Neutral interstitial O (O_i) in orthorhombic Al5AsSb4 (Imm2) (pure-element reservoirs, 50-atom supercell) was studied in HSE06 (remark: doubtful: it includes the strain energy of another functional's geometry), where its E_form equals -1.05 eV.

Within LDA, a neutral Te-on-Se antisite (Te_Se) (site 2 of 2) in rhombohedral Hg2SeTe (R3m) (pure-element reservoirs, 32-atom supercell) (remark: doubtful: it includes the strain energy of another functional's geometry) is found to have an E_form of -0.07 eV.

Within r²SCAN, a neutral Hf-site vacancy (V_Hf) in rhombohedral Hf2Ti2C3N (R-3m) (pure-element reservoirs, 32-atom supercell) is found to have an E_form of 8.55 eV.

A neutral Mn-on-Cu antisite (Mn_Cu) (4-fold site) in monoclinic MnCu2O5 (C2/m) (pure-element reservoirs, 32-atom supercell) was studied in PBEsol (remark: doubtful), where its E_form equals -2.90 eV.

A neutral Zn-site vacancy (V_Zn) (site 3 of 6) in monoclinic Zn6SeTe5 (Cm) (pure-element reservoirs, 36-atom supercell) was studied in r2SCAN+SOC (remark: doubtful: it includes the strain energy of another functional's geometry), where its E_form equals 2.40 eV.

A neutral Ag-site vacancy (V_Ag) in trigonal CoAg3C6N6 (P-31m) (pure-element reservoirs, 32-atom supercell) was studied in PBEsol, where its E_form equals 1.87 eV.

Within optB88-vdW, a neutral Hf-on-Pt antisite in HfSnPt2Se8 (C2/m) (24-atom cell, from the pure elements) is found to have an E_form of -2.28 eV.

Within SOGGA11, a neutral Zr-on-Sb antisite in ZrPd9Sb2 (P4/mmm) (24-atom cell, from the pure elements) is found to have an E_form of -1.68 eV.

The neutral Cl self-interstitial (Cl_i) in tetragonal Cs2BiCl5 (I4mm) (pure-element reservoirs, 32-atom supercell) was studied in SevenNet-0 (machine-learned potential), where its E_form equals -0.75 eV.

Within HSE06, neutral interstitial H (H_i) in trigonal SrCu2GeS4 (P3221) (pure-element reservoirs, 24-atom supercell) (remark: doubtful: it includes the strain energy of another functional's geometry) is found to have an E_form of 1.49 eV.

Within optB88-vdW, a neutral Rh-site vacancy (V_Rh) in hexagonal Rh6In3B2Sn2 (P-62m) (pure-element reservoirs, 26-atom supercell) (remark: doubtful: it includes the strain energy of another functional's geometry) is found to have an E_form of 1.52 eV.

Within MACE-MPA-0 (machine-learned potential), a neutral Se vacancy (site 2 of 5) in Ta2Mo2Se5Te3 (P3m1) (36-atom cell, from the pure elements) (remark: doubtful: it includes the strain energy of another functional's geometry) is found to have an E_form of 2.80 eV.

Within r²SCAN, a neutral N-site vacancy (V_N) (site 4 of 5) in rhombohedral Sc2GaAl2N5 (R3m) (pure-element reservoirs, 40-atom supercell) is found to have an E_form of 4.51 eV.

A neutral Mo-on-Te antisite (Mo_Te) in rhombohedral Mo2SSe2Te (R3m) (pure-element reservoirs, 24-atom supercell) was studied in r2SCAN+rVV10, where its E_form equals 3.82 eV.

A neutral Se-on-Te antisite (Se_Te) (site 1 of 2) in rhombohedral La8Bi3Te4Se (R-3m) (pure-element reservoirs, 32-atom supercell) was studied in r²SCAN, where its E_form equals -0.38 eV.

Within r2SCAN+D3(BJ), neutral interstitial Li (Li_i) in trigonal FrAsTeO6 (P312) (pure-element reservoirs, 27-atom supercell) (remark: doubtful: the cell's symmetry or starting geometry may have kept it from a lower structure) is found to have an E_form of 0.98 eV.

Within MS-B86bl, a neutral Ti vacancy (site 2 of 2) in HfTi3N4 (I4/mmm) (32-atom cell, from the pure elements) (remark: doubtful: it includes the strain energy of another functional's geometry) is found to have an E_form of 2.75 eV.

Neutral interstitial Cu (Cu_i) in trigonal mercury(II) bromide (HgBr2) (P-3m1) (27-atom simulation cell, Br-rich chemical potentials) was studied in vdW-DF2 (remark: doubtful: it includes the strain energy of another functional's geometry), where its E_form equals 0.70 eV.

Within HSE06, a neutral Se vacancy (next to 1 Mn and 2 Pt) in a sheet of MnPt2Se6 (27-atom cell, from the pure elements) (remark: doubtful: it includes the strain energy of another functional's geometry) is found to have an E_form of 1.44 eV.

Within PET-MAD-S 1.6 (machine-learned potential), a neutral Ge-on-Te antisite (Ge_Te) (site 4 of 4) in monoclinic Ge7SSe2Te4 (Cm) (pure-element reservoirs, 42-atom supercell) is found to have an E_form of 1.30 eV.

Within r²SCAN, a neutral Pd vacancy in Rh4PdAl5 (P4/mmm) (40-atom cell, from the pure elements) is found to have an E_form of 1.74 eV.

A neutral Zr-on-Si antisite (site 4 of 4) in Zr3NbSi4C8 (Pm) (32-atom cell, from the pure elements) was studied in r2SCAN+SOC, where its E_form equals -0.07 eV.

Within r2SCAN+SOC, a neutral Se-on-Te antisite (next to 4 Cd) in Cd5HgSe4Te2 (Cm) (36-atom cell, from the pure elements) (remark: doubtful: it includes the strain energy of another functional's geometry) is found to have an E_form of -0.45 eV.

Within HSE06, a neutral Sn-on-Au antisite (next to 5 In and 3 Sb) in Au4In3Sn3Sb2 (Cm) (36-atom cell, from the pure elements) (remark: doubtful: it includes the strain energy of another functional's geometry) is found to have an E_form of 1.43 eV.

Within SevenNet-0 (machine-learned potential), a neutral Ca-site vacancy (V_Ca) (site 3 of 3) in tetragonal Ca5Mg (P4/mmm) (24-atom simulation cell, Ca-rich chemical potentials) is found to have an E_form of 0.55 eV.

Within PBEsol, a neutral Ta-site vacancy (V_Ta) in orthorhombic Bi3TaO7 (C2221) (pure-element reservoirs, 44-atom supercell) is found to have an E_form of 13.39 eV.

Within SevenNet-l3i5 (machine-learned potential), the neutral Se self-interstitial (Se_i) in triclinic NaAuPbSe2 (P-1) (pure-element reservoirs, 30-atom supercell) is found to have an E_form of 0.77 eV.

A neutral Bi-on-Se antisite (Bi_Se) (next to 6 Ba) in trigonal Ba2Bi2Se5 (P-3m1) (pure-element reservoirs, 36-atom supercell) was studied in PET-OMat-S+D3(BJ) (machine-learned potential), where its E_form equals 3.61 eV.

Within MACE-MPA-0 (machine-learned potential), a neutral Au vacancy in SrAuBi (P63/mmc) (24-atom cell, from the pure elements) is found to have an E_form of 0.45 eV.

A neutral Pd-site vacancy (V_Pd) (site 6 of 7) in orthorhombic PtPd14Bi (Amm2) (pure-element reservoirs, 32-atom supercell) was studied in r2SCAN+SOC (remark: doubtful: it includes the strain energy of another functional's geometry), where its E_form equals 0.66 eV.

A neutral Se-on-As antisite (Se_As) in a sheet of MnAsSe4 (pure-element reservoirs, 36-atom supercell) was studied in PBEsol, where its E_form equals 0.61 eV.

Within MACE-MPA-0 (machine-learned potential), a neutral Gd vacancy in Gd3Cu3Sb4 (I-43d) (40-atom cell, from the pure elements) is found to have an E_form of 3.32 eV.